First-principles data

Within DFT-r2SCAN, a neutral magnesium-site vacancy (V$_{Mg}$) (next to 2 Ba, 9 Mg and 1 Zn) in BaMg$_{11}$Zn (P$\bar{1}$, triclinic) (26-atom host supercell, chemical potentials taken from the elemental phases) is found to have a formation energy of 0.97 eV. Within LAK, a neutral Sn interstitial in SnC (P3m1) (30-atom cell, C-rich) (remark: doubtful: it includes the strain energy of another functional's geometry) is found to have a formation energy of 7.95 eV. A neutral selenium-site vacancy (V$_{Se}$) (next to 1 Cu, 1 Hf and 2 In) in CuInHfSe$_{4}$ (Imma, orthorhombic) (28-atom host supercell, chemical potentials taken from the elemental phases) was studied in DFT (LDA) (remark: doubtful: it includes the strain energy of another functional's geometry), where its formation energy equals 2.58 eV. A neutral Ga-on-Zn antisite (site 3 of 4) in Zn7Ga3 (P-1) (30-atom cell, Zn-rich) was studied in DFT-r2SCAN, where its formation energy equals -0.02 eV. A neutral indium-site vacancy (v$_{In}$) in V$_{6}$PtIn (Pm$\bar{3}$, cubic) (32-atom host supercell, chemical potentials taken from the elemental phases) was studied in mBEEF (remark: doubtful: it includes the strain energy of another functional's geometry), where its formation energy equals 2.92 eV. Within MACE-MPA-0 (machine-learned potential), a neutral nitrogen-site vacancy (V$_{N}$) (site 2 of 3) in Ga$_{2}$NP (Cm, monoclinic) (24-atom host supercell, chemical potentials taken from the elemental phases) is found to have a formation energy of 1.65 eV. A neutral gallium-on-scandium antisite defect (Ga$_{Sc}$) in Sc$_{3}$FeGa$_{3}$Sn$_{2}$ (P$\bar{6}$2m, hexagonal) (27-atom host supercell, chemical potentials taken from the elemental phases) was studied in r²SCAN+rVV10, where its formation energy equals 2.41 eV. A neutral sulfur-site vacancy (V$_{S}$) (next to 2 Pt and 1 Ti) in TiSnPtS$_{6}$ (Cm, monoclinic) (27-atom host supercell, chemical potentials taken from the elemental phases) was studied in DFT-HSE06 (remark: doubtful: it includes the strain energy of another functional's geometry), where its formation energy equals 1.66 eV. Within DFT-PBEsol, a neutral tantalum-on-titanium antisite defect (Ta$_{Ti}$) in TiTaSi (P31m, trigonal) (27-atom host supercell, chemical potentials taken from the elemental phases) is found to have a formation energy of 0.76 eV. A neutral O interstitial in Pd5Ag (P4/mmm) (54-atom cell, Pd-rich) was studied in DFT-r2SCAN, where its formation energy equals 0.85 eV. Neutral interstitial hydrogen (H$_{i}$) in BaAu$_{2}$Ga$_{2}$ (I4/mmm, tetragonal) (25-atom host supercell, chemical potentials taken from the elemental phases) was studied in DFT-r2SCAN, where its formation energy equals -0.07 eV. Within DFT-PBEsol, a neutral gallium-site vacancy (V$_{Ga}$) in Rh$_{6}$PtGa (C2/m, monoclinic) (32-atom host supercell, chemical potentials taken from the elemental phases) is found to have a formation energy of 3.12 eV. A neutral molybdenum-site vacancy (V$_{Mo}$) in MoPt$_{2}$ (Cmcm, orthorhombic) (supercell size: 36 atoms, chemical potential limit: Pt-rich) was studied in DFT-PBEsol, where its formation energy equals 1.99 eV. Within optB86b-vdW, a neutral aluminum-on-arsenic antisite defect (Al$_{As}$) (site 2 of 3) in Ga$_{5}$AlAs$_{3}$Sb$_{3}$ (Pm, monoclinic) (24-atom host supercell, chemical potentials taken from the elemental phases) (remark: doubtful: it includes the strain energy of another functional's geometry) is found to have a formation energy of 1.58 eV. Within DFT-HSE06, a neutral selenium-site vacancy (V$_{Se}$) (next to 1 Cd, 2 Hg and 1 Zn) in CdHgZn$_{2}$Se$_{4}$ (Pm, monoclinic) (32-atom host supercell, chemical potentials taken from the elemental phases) (remark: doubtful: it includes the strain energy of another functional's geometry) is found to have a formation energy of 1.50 eV. Within r²SCAN+SOC, a neutral Ca vacancy (13-fold site) in Ca3Pd2Ag (P4/mmm) (24-atom cell, from the pure elements) (remark: doubtful: it includes the strain energy of another functional's geometry) is found to have a formation energy of 2.02 eV.